{"formula": "Pt", "sg": "No. 225", "case": "isolated 1.13 nm thick (111) slab, 5 atomic layers thick, top surface covered by an ordered chlorine overlayer at 7.5 atoms nm⁻²", "xc": "PBEsol", "remark": "not checked against measurements; the adsorbed atoms are so close that they probably repel and overlap", "adsorption energy per Cl atom relative to ½ Cl2 (negative = bound, no ZPE) [eV]": -1.00}
{"formula": "cobalt silicide (CoSi)", "sg": "No. 198", "case": "isolated 0.76 nm thick (111) slab, 12-layer film with dissimilar terminations: Co on top, cut 0.71 Å above the Si layer below it, 3 Cl/nm² adsorbed as an ordered layer on the top surface", "xc": "RPBE on rescaled r2SCAN geometries", "remark": "not checked against measurements", "adsorption energy per Cl atom relative to ½ Cl2 (negative = bound, no ZPE) [eV]": -1.51}